Compound	Functional	Length of the first reactant's zirconium–chlorine bond undergoing reaction [Å]	MBO of the reacting Zr–Cl bond in reactant 1	Hirshfeld stockholder charge of the first reactant's zirconium atom [e]	Length of the reacting H–P bond in the second reactant [Å]	H–P Mayer bond order in the second reactant (reacting bond)
homogeneous gas-phase protolytic reaction between ZrCl₄ and PH₃ producing Zr(PH₂)Cl₃ and HCl	ωB97X-D3(BJ)	2.31	1.12	0.63	1.42	0.98